Calculated properties

| Crystal | Symmetry | Case | Method | Resistivity–mean free path product in the basal plane [10⁻¹⁶ Ω m²] | ρλ along the c-axis [10⁻¹⁶ Ω m²] |
|---|---|---|---|---|---|
| rhombohedral hafnium zirconium carbide HfZrC | R3m | lattice parameters set to HfTiC values | DFT (PBEsol) | 13.34 | 18.77 |